According to rev-vdW-DF2, the reaction HCOOH* → HCOO* + H* on Ru(0001) precovered with 1.9 (EtCp) per nm² (1.59 nm² cell) (remark: this method missed its lab check on clean surfaces' barriers; any barrier to entering the layer is left out) has an energy of the transition state relative to the gas-phase reactant of -0.61 eV.

According to optB88-vdW//rev-vdW-DF2, MoO₂Cl₂* → MoO₂Cl* + Cl* on Mo(110) precovered with 10.7 Si/nm² (slab cell with a surface area of 1.12 nm²) (remark: the same calculation in rev-vdW-DF2 missed its lab check on clean surfaces' barriers) has an energy of the transition state relative to the gas-phase reactant of -1.86 eV and an energy of the transition state less that on the clean surface, both relative to the gas of 2.61 eV.